Computed values

| Formula | Space group | Case | Functional | Remark | Result | expt. |
|---|---|---|---|---|---|---|
| Bi2S2Te | R-3m | - | MACE-MPA-0+D3(BJ) (machine-learned potential) | - | ΔEf -0.3 eV per atom | - |
| TiPtS3Se | Cm | neutral Pt monovacancy (V_Pt), 36-atom simulation cell | HSE06+D3(BJ) | - | computed width of the largest electronic gap close to EF 1.137 eV; computed HOMO-LUMO energy gap ΔEHL 1.137 eV | - |
| RbKCdO2 | I4mm | (110) surface plane, d_slab = 5.6 Å | HSE06 hybrid DFT | - | mean NN distance 2.268 Å; distance between the top and bottom atomic planes of the slab 3.075 Å; shortest interatomic contact 1.974 Å | - |
| Ba2Au | I4/mcm | neutral Au monovacancy (V_Au), 24-atom host supercell, Ba-rich regime | HSE06 hybrid DFT | doubtful: it includes the strain energy of another functional's geometry | E_form 0.2 eV | - |
| CrPd9Au2 | P4/mmm | - | DFT (PBEsol) | not the ground state | electronic DOS in a window of about ±0.4 eV centered on the Fermi energy 1.228 states/eV per atom; spin polarisation in the vicinity of the Fermi level 20.24 %; maximum atom-resolved spin moment 2.640 μ_B | - |
| MnTe2 | P-3m1 | - | r²SCAN+rVV10 | - | ΔEf -0.4 eV per atom | MnTe2 (Pa-3): formation enthalpy = -30 kcal/mol (298 K) |
| chalcopyrite MgSiAs2 | I-42d | Cl substituting for As, 3.12% Cl | vdW-DF-C09 | doubtful: the cell's symmetry or starting geometry may have kept it from a lower structure | cell spin magnetic moment 2 μ_B; maximum atom-resolved spin moment 0.435 μ_B | - |
| Ni7RhPd2 | C2 | - | MACE-MPA-0 (machine-learned potential) | - | compression modulus 195 GPa | - |
| Mg3PtPd2Ga3 | P-62m | (10-10) surface plane, d_slab = 6.0 Å | TM | doubtful | electronic DOS in a window of about ±0.2 eV centered on the Fermi energy 0.317 states/eV per atom | - |
| Sc4ZrRh | C2/m | (110) surface plane, d_slab = 12.6 Å | r2SCAN meta-GGA | - | surface energy γ 1.6 J m⁻² | - |
| PtAu3 | P-6m2 | - | DFT (PBEsol) | doubtful | electronic DOS in a window of about ±0.4 eV centered on the Fermi energy 0.404 states/eV per atom | - |
| Zr2In | C2/m | (001) surface plane, d_slab = 20.7 Å | SOGGA | - | electronic DOS in a window of about ±0.2 eV centered on the Fermi energy 0.975 states/eV per atom | - |
| Mn3As | P21/m | Al at the As position (Al_As), 1 out of 8 | r2SCAN meta-GGA | doubtful | maximum atom-resolved spin moment 4.049 μ_B | - |
| LaY4Au5 | P4/mmm | - | r2SCAN meta-GGA | - | computed bandgap energy 0.0 eV | - |
| GeHfO3 | R3m | (11-20) surface, 8.6 Å film | HSE06 hybrid DFT | - | surface energy γ 0.7 J m⁻² | - |
| ScPt3Al2 | P63/mmc | - | r²SCAN+rVV10 | - | electronic DOS in a window of about ±0.4 eV centered on the Fermi energy 0.260 states/eV per atom | - |
| Hf5ZrN6 | P-6 | - | r2SCAN meta-GGA | - | electronic DOS in a window of about ±0.4 eV centered on the Fermi energy 0.494 states/eV per atom; mixing energy relative to ZrN and HfN in the P-62m structure 8.109 meV atom⁻¹ | - |
| CuAgZnGeSe4 | C2 | - | PET-OMat-S (machine-learned potential) | - | average volume per atom 24 Å^3/atom | - |
| TaNi3 | R-3m | (0001) surface plane, d_slab = 12.8 Å | r2SCAN meta-GGA | - | work function Φ 5.0 eV | - |
| Ti2GaC | R-3m | (11-20) surface plane, d_slab = 7.6 Å | PET-MAD-S 1.6 (machine-learned potential) | - | surface energy γ 2.6 J m⁻² | - |
| VNiGe | P21/m | (001) surface plane, d_slab = 20.1 Å | HSE06 hybrid DFT | - | electronic DOS in a window of about ±0.2 eV centered on the Fermi energy 0.412 states/eV per atom | - |
| ZrS2Br2 | C2/m | sheet, 3 layers | HSE06+D3 | - | computed smallest direct gap 2.482 eV | - |
| TiNb5W2Co4 | I4/mmm | - | r2SCAN meta-GGA | - | mass per unit volume 10.08 g/cm³; mean NN distance 2.699 Å; lattice parameter along the a axis 4.460 Å; lattice parameter c 18.48 Å; mean interatomic distance between titanium and its 8 nearest neighbouring atoms 2.679 Å; mean interatomic distance between niobium and its 8 nearest neighbouring atoms 2.716 Å | - |
| MgHgZn6S4Te4 | Pm | - | DFT (PBEsol) | - | computed bandgap energy 0.0 eV | - |
| LaCuCoP2 | I-4m2 | - | HSE06 hybrid DFT | - | electronic DOS in a window of about ±0.4 eV centered on the Fermi energy 0.292 states/eV per atom | - |
| ordered Ga0.25Al0.75P0.75Sb0.25 | P3m1 | neutral Ga monovacancy (V_Ga), 32-atom simulation cell | optB86b-vdW | doubtful: the moment doesn't fit the electron count, so bands are partly filled on this k-mesh | cell spin magnetic moment 0.877 μ_B; maximum atom-resolved spin moment 0.209 μ_B | - |
| WRh2Cu | - | film with its surfaces parallel to the (100) planes, t_film ≈ 8 Å, surface ∥ parent {110}_tet, Co replacing the outermost Cu | HSE06 hybrid DFT | - | total magnetic moment per atom 0.4 μB/atom | - |
| Ti5MnIr6 | Immm | - | HISS | - | electronic DOS in a window of about ±0.4 eV centered on the Fermi energy 0.258 states/eV per atom; spin polarisation in the vicinity of the Fermi level 19.79 %; maximum atom-resolved spin moment 4.243 μ_B | - |
| BeTl2GeTe4 | I-42m | (001) surface plane, d_slab = 9.8 Å | HSEsol | - | E_vac − E_VBM 5.2 eV | - |
| Rb3TaS2Se2 | Fmm2 | - | LAK | - | average electron effective mass 1.06 m_0 | - |
| TiNbFe4 | F-43m | Os at the Fe position (Os_Fe), 1 out of 16 | DFT (PBEsol) | - | electronic DOS in a window of about ±0.4 eV centered on the Fermi energy 1.292 states/eV per atom; spin polarisation in the vicinity of the Fermi level -9.13 %; cell spin magnetic moment 12.2 μ_B; maximum atom-resolved spin moment 1.126 μ_B | - |
| TaW5Mo2 | I4/mmm | - | r2SCAN meta-GGA | - | electronic DOS in a window of about ±0.4 eV centered on the Fermi energy 0.408 states/eV per atom | - |